At the optB86b-vdW level, BrCsNa8 in P4mm, tetragonal shows a magnetic moment per atom of 0.00 μB per atom.
At the DFT-r2SCAN level, K2S2O6 (potassium dithionate) in P321, trigonal shows a magnetic moment per atom of 0.00 μB per atom.
According to r²SCAN+rVV10, CuHf3ScTe2Zr2 in P3_121, trigonal has a magnetic moment per atom of 0.00 μB per atom.
At the r²SCAN+rVV10 level, Nd4O5Se in P-3m1, trigonal (remark: 4f moments left out) shows a magnetic moment per atom of 0.00 μB per atom.
At the DFT-r2SCAN level, MgO5Si2 in P-1, triclinic shows a magnetic moment per atom of 0.00 μB per atom.
At the DFT-r2SCAN level, F2Sr2Zn in I4/mmm, tetragonal shows a magnetic moment per atom of 0.00 μB per atom.
According to PBE0, CdF5Lu in C2/c, monoclinic has a magnetic moment per atom of 0.00 μB per atom.
According to DFT-r2SCAN, BBe2CuSe4 in I-42m, tetragonal has a magnetic moment per atom of 0.00 μB per atom.
According to DFT-r2SCAN, CoH3Ni5 in P31m, trigonal has a magnetic moment per atom of 0.00 μB per atom.
At the DFT-r2SCAN level, InSe2Ta in P-6m2, hexagonal shows a magnetic moment per atom of 0.00 μB per atom.
At the r²SCAN+rVV10 level, Tm3As2S3 in I4/mmm (remark: 4f moments left out) shows a magnetic moment per atom of 0.00 μB per atom.
According to r²SCAN+U, Gd2CuMnO6 in P21/c (remark: the magnetic order is undecided) has a magnetic moment per atom of 1.70 μB per atom.
At the r²SCAN+rVV10 level, Cd4Cs2HgSe8Sn in C2/c, monoclinic shows a magnetic moment per atom of 0.00 μB per atom.
At the DFT-r2SCAN level, Si2V5W in P-4m2, tetragonal shows a magnetic moment per atom of 0.00 μB per atom.
According to DFT-r2SCAN, Pt2CuAl6 in P-3m1 has a magnetic moment per atom of 0.00 μB per atom.
According to DFT-r2SCAN, Bi4CsHf3Sb in P3m1, trigonal has a magnetic moment per atom of 0.00 μB per atom.
According to DFT-r2SCAN, Zr3O4 in I-4m2 has a magnetic moment per atom of 0.00 μB per atom.
According to r²SCAN+rVV10, Ag3S2SbSe2 in Pmn2_1, orthorhombic has a magnetic moment per atom of 0.00 μB per atom.
According to DFT-r2SCAN, CoGeTa4 in Cmme, orthorhombic has a magnetic moment per atom of 0.00 μB per atom.
According to r²SCAN+rVV10, CdGe2I6 in R-3, rhombohedral has a magnetic moment per atom of 0.00 μB per atom.
According to DFT-HSE06, Ge2N6Sr5 in C2/c, monoclinic has a magnetic moment per atom of 0.00 μB per atom.
According to rev-vdW-DF2, Zr3As2Se2 in R-3m has a magnetic moment per atom of 0.00 μB per atom.
According to DFT-r2SCAN, B4O8Si in Pba2, orthorhombic has a magnetic moment per atom of 0.00 μB per atom.
According to DFT-r2SCAN, Mg2AlSbN4 in Pmn21 has a magnetic moment per atom of 0.00 μB per atom.
According to DFT-r2SCAN, CaCo2NiO6 in Cm, monoclinic has a magnetic moment per atom of 0.00 μB per atom.
At the DFT-r2SCAN level, stannite-type copper zinc germanium sulfide shows a magnetic moment per atom of 0.00 μB per atom.
According to r²SCAN+rVV10, LiInGaGeAs in R3m has a magnetic moment per atom of 0.00 μB per atom.
At the DFT-PBEsol level, BaP4Th5 in P-3m1, trigonal shows a magnetic moment per atom of 0.00 μB per atom.
At the DFT-r2SCAN level, AlCu2GaSe4 in I-4, tetragonal shows a magnetic moment per atom of 0.00 μB per atom.
According to r²SCAN+rVV10, KPrS2 in R-3m, rhombohedral (remark: 4f moments left out) has a magnetic moment per atom of 0.00 μB per atom.
According to DFT-r2SCAN, CaCo2Fe2 in I4/mmm, tetragonal has a magnetic moment per atom of 1.71 μB per atom.
At the DFT-HSE06 level, BeP2 (beryllium diphosphide) in P2_1/c, monoclinic shows a magnetic moment per atom of 0.00 μB per atom.